Task: estimate the r2SCAN+rVV10 result for a free-standing (10-10) film of 9 cation layers cut from α (corundum, R-3c) Ga2O3 (indexed on a 5.0 × 5.0 × 13.4 Å cell, bare) (remark: not checked against measurements).
Answer: avg. bond length of surface O (CN = 2) 1.83 Å, mean Bader charge q_B of μ_2-O at the surface -1.23 e, avg. bond length of surface O (CN = 3) 1.96 Å, mean Bader charge q_B of μ_3-O at the surface -1.23 e, avg. bond length of surface O (CN = 4) 1.98 Å and mean Bader charge q_B of μ_4-O at the surface -1.33 e

Q: What does r2SCAN+rVV10 give for a free-standing (011) film of 12 cation layers cut from polar orthorhombic (Pca21) Hf0.5Zr0.5O2 (polar axis c, Hf and Zr in alternate planes, bare) (remark: not checked against measurements; it may have no barrier to the lower form; only metastable)?
A: The mean cation–O bond length for 2-coordinate O on the positively polarized surface is 2.00 Å, the mean Bader charge of 2-coordinate oxygen at the positively polarised face is -1.26 e, the mean cation–O bond length for 3-coordinate O on the positively polarized surface is 2.16 Å and the mean Bader charge of 3-coordinate oxygen at the positively polarised face is -1.34 e.

Task: estimate the r2SCAN+rVV10 result for an unsupported 6-cation-layer slab model of the rutile (P42/mnm) SnO2 (110) surface (2×1 cell, bare) (remark: not checked against measurements).
Answer: avg. bond length of surface O (CN = 2) 1.98 Å, mean Bader charge q_B of μ_2-O at the surface -1.21 e, avg. bond length of surface O (CN = 3) 2.07 Å and mean Bader charge q_B of μ_3-O at the surface -1.26 e

Task: estimate the r2SCAN+rVV10 result for a free-standing (001) film of 4 cation layers cut from θ (C2/m) Al2O3 (indexed on a 11.8 × 2.9 × 5.6 Å cell, bare) (remark: not checked against measurements; it may have no barrier to the lower form; only metastable).
Answer: avg. O bond length (O CN = 2, higher-E_vac side) 1.67 Å, average Bader charge of 2-fold cation-coordinated oxygen at the higher-vacuum-level surface -1.61 e, avg. O bond length (O CN = 3, higher-E_vac side) 1.86 Å, average Bader charge of 3-fold cation-coordinated oxygen at the higher-vacuum-level surface -1.66 e, avg. O bond length (O CN = 4, higher-E_vac side) 1.98 Å and average Bader charge of 4-fold cation-coordinated oxygen at the higher-vacuum-level surface -1.68 e

Task: estimate the r2SCAN+rVV10 result for a free-standing HfO2 slab (parent phase: tetragonal P42/nmc, orientation: (001), cation layers: 8) (indexed on a 3.6 × 3.6 × 5.2 Å cell, with 2 × (O replaced by 2 F) on each face per 25 Å² cell) (remark: not checked against measurements; it may have no barrier to the lower form; only metastable).
Answer: avg. bond length of surface O (CN = 2) 1.93 Å and mean Bader charge q_B of μ_2-O at the surface -1.16 e